DFT results

An ultrathin sheet of MnTe was studied in PBEsol, where its magnetic moment equals 0.71 μB per atom. Li$_{5}$Fe$_{2}$V$_{5}$O$_{12}$ (C2, No. 5) was studied in r²SCAN, where its magnetic moment equals 0.08 μB per atom. Within PBE, Mn$_{2}$STe (R$\bar{3}$m, No. 166) is found to have a magnetic moment of 0.00 μB per atom. VNbO$_{4}$ (I$\bar{4}$m2, No. 119) (+0.5% (100) biaxial strain) was studied in LDA, where its magnetic moment equals 0.30 μB per atom.